compound, functional, computed energy band gap [eV]
cubic K₂TeCl₆, HSE06+D3(BJ), 3.17